Formula	Functional	Remark	Favoured charge state q for EF in the middle of the gap [e]	Largest stable q (signed) [e]	Most negative thermodynamically stable charge [e]
CH-for-Se substitution in a free-standing octahedral (1T) HfSe2 monolayer	dielectric-dependent range-separated hybrid r2SCAN	-	-1	1	-1
Ca on W's site in free-standing monolayer 2H-WSe2	DFT-HSE06	a charge is only barely stable	-1	1	-2